Calculated properties

At the r2SCAN level, cubic TaVRe₂ in Fm3̄m shows an energy of formation of -0.41 eV/atom.
According to r2SCAN+rVV10, trigonal BaLaAgCl₆ in P3 has an energy of formation of -2.43 eV/atom.